Simulation summary

compound, symmetry, method, result
PbC4O4, I41/amd, DFT (r2SCAN), average net Bader charge per Pb atom 1.58 e; average net Bader charge per C atom 0.86 e; average net Bader charge per O atom -1.25 e
ZrTiPdAg, "P4mm, tetragonal", DFT (r2SCAN), average net Bader charge per Zr atom 1.07 e; average net Bader charge per Ti atom 0.70 e; average net Bader charge per Pd atom -1.02 e; average net Bader charge per Ag atom -0.70 e
ordered Rb2Te0.8S0.2, "I4/m, tetragonal", r2SCAN+rVV10, average net Bader charge per Rb atom 0.76 e; average net Bader charge per Te atom -1.51 e; average net Bader charge per S atom -1.56 e
Hf3Au5, P4/mmm, DFT (r2SCAN), average net Bader charge per Hf atom 1.80 e; average net Bader charge per Au atom -1.08 e
TlCuInF6, Imma, r2SCAN+U, average net Bader charge per Tl atom 0.91 e; average net Bader charge per Cu atom 1.48 e; average net Bader charge per In atom 2.20 e; average net Bader charge per F atom -0.76 e
C3H5N7O5, P21, r2SCAN+rVV10, average net Bader charge per C atom 1.39 e; average net Bader charge per H atom 0.43 e; average net Bader charge per O atom -0.67 e; average net Bader charge per N atom -0.43 e
C13H15ClN2O6, "P2_1, monoclinic", r2SCAN+rVV10, average net Bader charge per C atom 0.39 e; average net Bader charge per H atom 0.13 e; average net Bader charge per O atom -0.98 e; average net Bader charge per N atom -0.51 e; average net Bader charge per Cl atom -0.21 e
MnCoGa2, "I4/mmm, tetragonal", DFT (r2SCAN), average net Bader charge per Mn atom 0.48 e; average net Bader charge per Co atom -0.26 e; average net Bader charge per Ga atom -0.11 e
Ca5As2, "P-1, triclinic", r2SCAN+rVV10, average net Bader charge per Ca atom 1.12 e; average net Bader charge per As atom -2.30 e
Na2MgGeBr6, "R3, rhombohedral", r2SCAN+rVV10, average net Bader charge per Na atom 0.87 e; average net Bader charge per Mg atom 1.71 e; average net Bader charge per Ge atom 1.04 e; average net Bader charge per Br atom -0.75 e
Pu3Sb, "Pm-3m, cubic", r2SCAN+rVV10, average net Bader charge per Pu atom 0.50 e; average net Bader charge per Sb atom -1.50 e
Sr3Cu3(PO4)4, "C2/c, monoclinic", r2SCAN+U, average net Bader charge per Sr atom 1.70 e; average net Bader charge per Cu atom 1.30 e; average net Bader charge per P atom 3.87 e; average net Bader charge per O atom -1.53 e
Ni2PdAs, "Cmcm, orthorhombic", DFT (r2SCAN), average net Bader charge per Ni atom 0.13 e; average net Bader charge per Pd atom -0.13 e; average net Bader charge per As atom -0.12 e
FePt3, "Pmmn, orthorhombic", DFT (r2SCAN), average net Bader charge per Fe atom 1.01 e; average net Bader charge per Pt atom -0.34 e
Rb4CaZn3F12, "Im-3m, cubic", DFT (r2SCAN), average net Bader charge per Rb atom 0.90 e; average net Bader charge per Ca atom 1.65 e; average net Bader charge per Zn atom 1.51 e; average net Bader charge per F atom -0.82 e
Mn4Ge2CN, "P-3m1, trigonal", DFT (r2SCAN), average net Bader charge per Mn atom 1.02 e; average net Bader charge per Ge atom -0.53 e; average net Bader charge per C atom -1.44 e; average net Bader charge per N atom -1.59 e